Calculated properties

Q: What does a mean-field microkinetic model on optB88-vdW//rev-vdW-DF2 (worse than guessing on published processes) give for RhAl-on-RhAl(110) atomic layer deposition (thermal, Al/Rh-terminated substrate, Rh(C5H7O2)3 → Al(CH3)3 → H2) (doses: 10 Pa for 2 s then 100 Pa for 10 s then 100 Pa for 10 s, with 5 s purges, acac: acetylacetonate) (remark: this model missed its lab check; the model has no sink for the precursor's carbon, so any that stays limits growth; no growth of RhAl, with solid Al2O3 favoured; that may be false, as this functional puts deposition too far uphill)?
A: The net Al growth per cycle (200 °C) is 0.33 atoms/nm².

Q: What does a mean-field microkinetic model on r²SCAN+rVV10//rev-vdW-DF2 (worse than guessing on published processes) give for thermal ALD of CuAl2 on Al/Cu-terminated θ-CuAl2(101) from Cu(hfac)2, then AlH(CH3)2 (doses: 10 Pa for 2 s then 100 Pa for 10 s, with 5 s purges, hfac: hexafluoroacetylacetonate) (remark: this model missed its lab check; the precursor already loosens a ligand as it lands; the model has no sink for the precursor's carbon, so any that stays limits growth; saturation is unsure, as dense layers rebuild the surface; no growth of CuAl2, with solid C favoured; that may be false, as this functional puts deposition too far uphill; the co-reactant alone keeps depositing its own metal)?
A: The net Al growth per cycle (200 °C) is 0.00 atoms/nm², the net Cu growth per cycle (200 °C) is 0.00 atoms/nm², the net Al growth per cycle (300 °C) is 0.00 atoms/nm² and the net Cu growth per cycle (300 °C) is 0.00 atoms/nm².

Q: What does a mean-field microkinetic model on RPBE//rev-vdW-DF2 (worse than guessing on published processes) give for thermal ALD of Ni2Al3 on Al-terminated Ni2Al3(10-11) from NiCp(NO), then AlH3(N(CH3)3) (doses: 10 Pa for 2 s then 100 Pa for 10 s, with 5 s purges) (remark: this model missed its lab check; growth from the precursor alone may be false; the model has no sink for the precursor's carbon, so any that stays limits growth; saturation is unsure, as dense layers rebuild the surface; the cycles deposit an excess of the co-reactant's metal, with solid Al2O3 favoured; the co-reactant alone keeps depositing its own metal)?
A: The net Al growth per cycle (100 °C) is 12000 atoms/nm², the net Ni growth per cycle (100 °C) is 0.00 atoms/nm², the net Al growth per cycle (200 °C) is 790000 atoms/nm², the net Ni growth per cycle (200 °C) is 0.00 atoms/nm², the net Al growth per cycle (300 °C) is 9.1e+06 atoms/nm² and the net Ni growth per cycle (300 °C) is 0.0078 atoms/nm².